Simulation summary

TASK on r2SCAN+rVV10 geometries run on FE Hf0.5Zr0.5O2(001) (Pca2_1) between Si-terminated CoSi2(001) plates with no voltage across them, 8 cation planes thick, ordered alloy, fluorite-type CoSi2 strained to fit the film, abrupt single-domain model, polarization counted from cubic fluorite, with 1/2 O added for each outermost cation at its top interface, polarized toward the top interface (remark: not checked against measurements; the electrode is strained by up to 5.1%) finished: Ez in the film (+z along the out-of-plane polarization) = -2.6 MV/cm
TASK on r2SCAN+rVV10 geometries run on a shorted capacitor of polar (Pca21) Hf0.5Zr0.5O2 (001) between Ti-ended TiN(111) electrodes, 8 cation planes thick, ordered alloy, rock-salt TiN strained to fit the film, abrupt single-domain model, polarization counted from cubic fluorite, with 1/2 O added for each outermost cation at its top interface, polarized away from the top interface (remark: not checked against measurements; the film became distorted at an interface) finished: Ez in the film (+z along the out-of-plane polarization) = -2.3 MV/cm